Calculations on MnFe6Pt (Cmmm) (at 3 GPa) with PBE yield a length of lattice vector a of 5.795 angstrom, a length of lattice vector b of 11.54 angstrom, a c-axis length of 2.871 angstrom, a ρ of 10.12 g cm⁻³, a mean nearest-neighbour (NN) spacing of 2.462 angstrom and a shortest Mn–X distance (X in the first shell) of 2.486 angstrom.